First-principles data

Q: What does PET-OMat-S (machine-learned potential) give for In2Ga2AlN5 in C2 (remark: without LO-TO splitting)?
A: The highest optical phonon frequency at Γ is 656 1/cm.

Task: estimate the PBEsol result for PtNiCu6 in C2/m (remark: without LO-TO splitting).
Answer: highest optical phonon frequency at Γ 259 1/cm

Q: What does MACE-MPA-0 (machine-learned potential) give for CoNiCuAl3 in P4mm (remark: without LO-TO splitting)?
A: The highest optical phonon frequency at Γ is 351 1/cm.

Q: What does r2SCAN give for CoNi2Cu in P4/mmm (remark: without LO-TO splitting)?
A: The highest optical phonon frequency at Γ is 294 1/cm.

Q: What does MEAM (force field) give for V5Co in Cmmm (remark: without LO-TO splitting)?
A: The highest optical phonon frequency at Γ is 267 1/cm.

Q: What does PET-OMAD-S (machine-learned potential) give for BaGaSnSb3 in P2_1/m (remark: doubtful: it relaxed to a cell whose proportions differ from the given one's by over 8%; without LO-TO splitting)?
A: The highest optical phonon frequency at Γ is 180 1/cm.

Task: estimate the MACE-MPA-0 (machine-learned potential) result for PdPt2Sb2 in R-3m (remark: without LO-TO splitting).
Answer: highest optical phonon frequency at Γ 166 1/cm

Q: What does PBEsol give for Al5NP3As in Imm2 (remark: without LO-TO splitting)?
A: The highest optical phonon frequency at Γ is 514 1/cm.

Task: estimate the rVV10 result for Pt3NiO8 in R-3m (remark: without LO-TO splitting).
Answer: highest optical phonon frequency at Γ 582 1/cm

Task: estimate the PBEsol result for Hf6SnC in R-3 (remark: without LO-TO splitting).
Answer: highest optical phonon frequency at Γ 615 1/cm

Q: What does PBEsol give for SrLaZn2Si2 in P-3m1 (remark: without LO-TO splitting)?
A: The highest optical phonon frequency at Γ is 319 1/cm.

Task: estimate the EAM (force field) result for Ta3Mo5 in I4/mmm (remark: without LO-TO splitting).
Answer: highest optical phonon frequency at Γ 249 1/cm